Compound & Symmetry & Case & Functional & Calculated band gap [eV] \\
\hline
tetragonal Ag2TlNbO4 & No. 121 & in the Na2TlNbO4 lattice & evGW@r²SCAN & 3.67 \\